DFT results

* W3Mo2 [Fmmm], (010) surface plane, slab thickness = 4.5 Å: EAM (force field) surface energy 2.4 J/m²